- H-covered Si(100)-p(2×1) with all dimers doubly occupied (one H per dimer Si), Cl atom (in Cl5Si2; bonded to Si; one of 5 alike) of the adsorbed product of the step Si-H* + Si2Cl6 → Si-Si(SiCl3)Cl2* + HCl (SiCl3 = trichlorosilyl), adsorbate coverage of 0.85 per nm²: PBEsol ΔSCF on r²SCAN+rVV10 geometries (remark: its lab check passed, but had no case like this; the product may have lower forms) Cl 2p3/2 core-level binding energy (CLBE, from the surface's pre-adsorption vacuum level, aligned to one measured peak) 204.82 eV
- otherwise clean 2×1 Si0.75Ge0.25(001), reaction H* + H* → H2(g) (recombinative desorption) at neighbouring atoms of two dimers in one row (Si-H and Si-H), A = 2.41 nm² per surface cell: rev-vdW-DF2//r²SCAN+rVV10 (remark: r2SCAN+rVV10 missed its lab check on barriers; one random arrangement of the alloy) ΔE‡ 1.79 eV, reverse barrier from the adsorbed products 0.31 eV
- Mo(110) with 0.9×10¹⁴ cm⁻² Cl adsorbed on the terrace, etch step *MoCl3 + *Cl → MoCl4(g) (the Mo is an adatom, and takes Cl from the terrace), surface area of 1.12 nm² per cell: RPBE//r²SCAN+rVV10 (remark: not checked against measurements; the open-shell product is less sure) desorption energy of the gas-phase product from its most stable adsorbed configuration found 3.57 eV
- coherent rutile TiO2/SiO2 multilayer with periodic (110) stacking, 1 and 1 cation planes in turn, stress-free, space group Pmm2: r²SCAN+rVV10 (remark: not checked against measurements) calculated E_gap 1.78 eV